According to scalar-relativistic LDA, an isolated pair of neutral Na and Kr atoms (lowest electronic state found, head-on collision, by centre-of-mass energy) (remark: not checked against measurements) has a r_min(E = 1 eV) of 2.187 angstrom, a r_min(E = 3 eV) of 1.901 angstrom, a r_min(E = 10 eV) of 1.580 angstrom, a r_min(E = 30 eV) of 1.265 angstrom, a r_min(E = 100 eV) of 0.924 angstrom and a r_min(E = 300 eV) of 0.691 angstrom.

According to scalar-relativistic PBE0, an isolated K⁰–Ti⁰ atom pair (lowest electronic state found, head-on collision, by centre-of-mass energy) (remark: not checked against measurements) has a r_min(E = 1 eV) of 2.166 angstrom, a r_min(E = 3 eV) of 1.871 angstrom, a r_min(E = 10 eV) of 1.557 angstrom, a r_min(E = 30 eV) of 1.269 angstrom, a r_min(E = 100 eV) of 0.952 angstrom and a r_min(E = 300 eV) of 0.715 angstrom.

According to scalar-relativistic ωB97M-V, an isolated Sr⁰–Re⁰ atom pair (lowest electronic state found, head-on collision, by centre-of-mass energy) (remark: not checked against measurements; lacks spin-orbit coupling, which matters here) has a r_min(E = 1 eV) of 2.385 angstrom, a r_min(E = 3 eV) of 1.987 angstrom, a r_min(E = 10 eV) of 1.703 angstrom, a r_min(E = 30 eV) of 1.455 angstrom and a r_min(E = 100 eV) of 1.182 angstrom.

According to scalar-relativistic PBE0, an isolated Ni⁰–Tl⁰ atom pair (lowest electronic state found, head-on collision, by centre-of-mass energy) (remark: not checked against measurements; lacks spin-orbit coupling, which matters here) has a r_min(E = 1 eV) of 1.947 angstrom, a r_min(E = 3 eV) of 1.837 angstrom, a r_min(E = 10 eV) of 1.634 angstrom, a r_min(E = 30 eV) of 1.408 angstrom and a r_min(E = 100 eV) of 1.139 angstrom.

At the scalar-relativistic ωB97M-V level, an isolated Zr⁰–Pd⁰ atom pair (lowest electronic state found, head-on collision, by centre-of-mass energy) (remark: not checked against measurements) shows a r_min(E = 1000 eV) of 0.680 angstrom and a r_min(E = 3000 eV) of 0.4811 angstrom.

According to scalar-relativistic LDA, an isolated pair of neutral C and Cs atoms (lowest electronic state found, head-on collision, by centre-of-mass energy) (remark: not checked against measurements) has a r_min(E = 1 eV) of 1.705 angstrom, a r_min(E = 3 eV) of 1.588 angstrom, a r_min(E = 10 eV) of 1.391 angstrom, a r_min(E = 30 eV) of 1.172 angstrom, a r_min(E = 100 eV) of 0.907 angstrom and a r_min(E = 300 eV) of 0.658 angstrom.

At the scalar-relativistic MP2 level, an isolated Rh⁰–Hf⁰ atom pair (lowest electronic state found, head-on collision, by centre-of-mass energy) (remark: not checked against measurements; lacks spin-orbit coupling, which matters here; less sure, as one determinant describes the pair poorly) shows a r_min(E = 100 eV) of 1.140 angstrom.

At the scalar-relativistic CCSD(T) level, an isolated pair of neutral Sc and Ag atoms (lowest electronic state found, head-on collision, by centre-of-mass energy) (remark: not checked against measurements) shows a r_min(E = 1000 eV) of 0.596 angstrom and a r_min(E = 3000 eV) of 0.4081 angstrom.

At the scalar-relativistic PBE0 level, an isolated pair of neutral Ni and Pd atoms (lowest electronic state found, head-on collision, by centre-of-mass energy) (remark: not checked against measurements) shows a r_min(E = 1000 eV) of 0.607 angstrom and a r_min(E = 3000 eV) of 0.4353 angstrom.

According to scalar-relativistic Hartree-Fock, an isolated H⁰–Cs⁰ atom pair (lowest electronic state found, head-on collision, by centre-of-mass energy) (remark: not checked against measurements) has a r_min(E = 1 eV) of 1.766 angstrom, a r_min(E = 3 eV) of 1.537 angstrom, a r_min(E = 10 eV) of 1.173 angstrom, a r_min(E = 30 eV) of 0.867 angstrom, a r_min(E = 100 eV) of 0.585 angstrom and a r_min(E = 300 eV) of 0.374 angstrom.

At the scalar-relativistic ωB97M-V level, an isolated pair of neutral Mg and Hf atoms (lowest electronic state found, head-on collision, by centre-of-mass energy) (remark: not checked against measurements; lacks spin-orbit coupling, which matters here) shows a r_min(E = 1 eV) of 2.346 angstrom, a r_min(E = 3 eV) of 2.068 angstrom, a r_min(E = 10 eV) of 1.661 angstrom, a r_min(E = 30 eV) of 1.330 angstrom and a r_min(E = 100 eV) of 1.018 angstrom.

According to scalar-relativistic PBE0, an isolated Be⁰–W⁰ atom pair (lowest electronic state found, head-on collision, by centre-of-mass energy) (remark: not checked against measurements; lacks spin-orbit coupling, which matters here) has a r_min(E = 1 eV) of 1.752 angstrom, a r_min(E = 3 eV) of 1.577 angstrom, a r_min(E = 10 eV) of 1.301 angstrom, a r_min(E = 30 eV) of 1.040 angstrom and a r_min(E = 100 eV) of 0.792 angstrom.

According to scalar-relativistic LDA, an isolated pair of neutral Be and Rh atoms (lowest electronic state found, head-on collision, by centre-of-mass energy) (remark: not checked against measurements) has a r_min(E = 1000 eV) of 0.3554 angstrom and a r_min(E = 3000 eV) of 0.2179 angstrom.

According to scalar-relativistic Hartree-Fock, an isolated Te⁰–Pt⁰ atom pair (lowest electronic state found, head-on collision, by centre-of-mass energy) (remark: not checked against measurements) has a r_min(E = 300 eV) of 1.024 angstrom, a r_min(E = 1000 eV) of 0.767 angstrom and a r_min(E = 3000 eV) of 0.564 angstrom.

According to scalar-relativistic ωB97M-V, an isolated S⁰–Tc⁰ atom pair (lowest electronic state found, head-on collision, by centre-of-mass energy) (remark: not checked against measurements) has a r_min(E = 1000 eV) of 0.541 angstrom and a r_min(E = 3000 eV) of 0.3696 angstrom.

At the scalar-relativistic PBE0 level, an isolated Si⁰–In⁰ atom pair (lowest electronic state found, head-on collision, by centre-of-mass energy) (remark: not checked against measurements) shows a r_min(E = 1000 eV) of 0.544 angstrom and a r_min(E = 3000 eV) of 0.369 angstrom.